We ran r2SCAN, from the Fermi surface on Mn3Co4Si (No. 139) and found that its mean plasma frequency is 2.83 eV.
When CaCo2Si2 (No. 62) is calculated with r2SCAN, from the Fermi surface, the mean plasma frequency is 2.71 eV.
When ordered Fe2Ga0.5Al2.5 (No. 47) is calculated with r2SCAN, from the Fermi surface, the mean plasma frequency is 2.22 eV.
When W2ReRh3 (No. 10) is calculated with r2SCAN, from the Fermi surface, the mean plasma frequency is 5.84 eV.
When TiTaAl2 (No. 123) is calculated with r2SCAN, from the Fermi surface, the mean plasma frequency is 5.59 eV.
We ran r2SCAN, from the Fermi surface on W2OsRh3 (No. 31) and found that its mean plasma frequency is 4.47 eV.
When ScCoSb (No. 216) is calculated with r2SCAN, from the Fermi surface, the mean plasma frequency is 3.05 eV.
We ran r2SCAN, from the Fermi surface on Ti2VC3 (No. 71) and found that its mean plasma frequency is 4.62 eV.
When Ti3W2NiCu3 (Cmcm) is calculated with r2SCAN, from the Fermi surface, the mean plasma frequency is 3.48 eV.
When ThCr2Si2-type ScCo2Si2 is calculated with r2SCAN, from the Fermi surface, the mean plasma frequency is 4.13 eV.
When MnNi3 (P63/mmc) is calculated with r2SCAN, from the Fermi surface, the mean plasma frequency is 5.38 eV.
We ran r2SCAN, from the Fermi surface on AcAl2 (No. 74) and found that its mean plasma frequency is 2.88 eV.
We ran r2SCAN, from the Fermi surface on Ac2Al9 (No. 139) and found that its mean plasma frequency is 3.68 eV.
When Ru3Si (No. 123) is calculated with r2SCAN, from the Fermi surface, the mean plasma frequency is 5.86 eV.
When ε-Fe5Al8 is calculated with r2SCAN, from the Fermi surface, the mean plasma frequency is 1.05 eV.
We ran r2SCAN, from the Fermi surface on Ta2Co3IrGa2 (No. 115) and found that its mean plasma frequency is 2.15 eV.
We ran r2SCAN, from the Fermi surface on FeAl (No. 74) and found that its mean plasma frequency is 2.63 eV.
We ran r2SCAN, from the Fermi surface on RhAl (Pnma) and found that its mean plasma frequency is 5.23 eV.
When MoRe3Al2 (No. 99) is calculated with r2SCAN, from the Fermi surface, the mean plasma frequency is 4.21 eV.
When TaWCuAl3 (No. 186) is calculated with r2SCAN, from the Fermi surface, the mean plasma frequency is 3.25 eV.
When Cu3Au-type ScIr3 is calculated with r2SCAN, from the Fermi surface, the mean plasma frequency is 6.22 eV.
We ran r2SCAN, from the Fermi surface on La2Al9 (Cmcm) and found that its mean plasma frequency is 3.69 eV.
When Sc4Fe3Co5 (P-6m2) is calculated with r2SCAN, from the Fermi surface, the mean plasma frequency is 2.94 eV.
We ran r2SCAN, from the Fermi surface on TiV3Ni12 (P4/mmm) and found that its mean plasma frequency is 3.65 eV.
When MnFeCo2 (No. 225) is calculated with r2SCAN, from the Fermi surface, the mean plasma frequency is 3.22 eV.
We ran r2SCAN, from the Fermi surface on Fe3Co4Al (No. 166) and found that its mean plasma frequency is 5.83 eV.
We ran r2SCAN, from the Fermi surface on Ta3Co2Ni4 (No. 139) and found that its mean plasma frequency is 2.96 eV.
When Mn5Ge3 (P63/mcm) is calculated with r2SCAN, from the Fermi surface, the mean plasma frequency is 2.97 eV.
We ran r2SCAN, from the Fermi surface on TaIr2 (Cmmm) and found that its mean plasma frequency is 3.71 eV.
We ran r2SCAN, from the Fermi surface on SrNi2Al3 (No. 63) and found that its mean plasma frequency is 3.37 eV.
When HfFeAl (No. 189) is calculated with r2SCAN, from the Fermi surface, the mean plasma frequency is 2.63 eV.
We ran r2SCAN, from the Fermi surface on cubic Laves phase LaAl2 and found that its mean plasma frequency is 3.83 eV.